First-principles data

Formula & Symmetry & Case & Method & Remark & Result \\
\hline
Ga$_2$SbBi & No. 99 & under 6 GPa pressure & PBE+D3(BJ) & - & lowest optical phonon at the zone centre (negative if imaginary) 57.46 cm⁻¹ \\
Ga$_3$B$_3$N$_5$P & No. 156 & - & PBE+D3 & doubtful & density of states within about 0.4 eV of the Fermi level 0.121 states/eV per atom \\
Hf$_2$GeO$_6$ & No. 71 & - & PBEsol & without LO-TO splitting & highest zone-center phonon 676 cm-1 \\
Cs2Sn2Br3I3 & Cmmm & -1.5% uniaxial strain along [100] & r²SCAN & - & energy relative to the unstrained cell 1.365 meV/atom; uniaxial stress, positive in tension -0.681 GPa \\
iron sulfide Fe$_2$S$_3$ & No. 167 & +3% [0001] uniaxial strain & PET-MAD-S 1.6 (machine-learned potential) & - & energy relative to the unstrained cell 3.590 meV/atom; uniaxial stress, positive in tension 2.733 GPa \\
ruthenium niobium oxide RuNbO$_4$ & No. 14 & - & SevenNet-0 (machine-learned potential) & - & volume 10.6 Å³/atom \\
TiVP2S6 & - & sheet & PBE & doubtful & magnetic moment 0.10 μB/atom \\
CsGeI$_3$ & No. 221 & cell parameters taken from CsSnI$_3$ & PBEsol & - & shear modulus (Hill average) 7.82 GPa; Young's modulus (Hill average) 18.66 GPa; elastic constant C11 24.42 GPa; elastic constant C12 2.96 GPa; elastic constant C44 6.32 GPa \\